Simulation summary

| crystal | case | method | remark | CTL (+2/0) relative to the o-Hf0.5Zr0.5O2 VBM [eV] | CTL (0/-1) relative to the o-Hf0.5Zr0.5O2 VBM [eV] | CTL (-1/-2) relative to the o-Hf0.5Zr0.5O2 VBM [eV] |
|---|---|---|---|---|---|---|
| O vacancy in the interfacial region of orthorhombic Hf0.5Zr0.5O2(100) on amorphous SiO2 | 0.3 Å into the orthorhombic Hf0.5Zr0.5O2 from interface 1, at a site bonded to 1 Hf + 1 Si + 1 Zr | r2SCAN meta-GGA | one site in one model; the same calculation in HSE06 missed its lab check | 3.04 | 4.18 | 4.27 |